First-principles data

Compound, Symmetry, Method, Remark, Formation energy [eV/atom]
Pb₂SeTe, No. 187, PET-MAD-S 1.6 (machine-learned potential), -, -0.44
TiPdSi, No. 189, HSE06, doubtful: it includes the strain energy of another functional's geometry, -0.91
HfNH, No. 216, PBEsol, -, -1.31
HfGaGe, No. 74, r2SCAN, -, -0.10
CuPtO₃, No. 148, LAK, doubtful: it includes the strain energy of another functional's geometry, -0.72
Sr₂PtZn, No. 123, PBEsol, -, -0.40
SrAl₂C₂, No. 164, LAK, -, -0.21
BaCuSnGe₂, No. 107, PBEsol, -, -0.41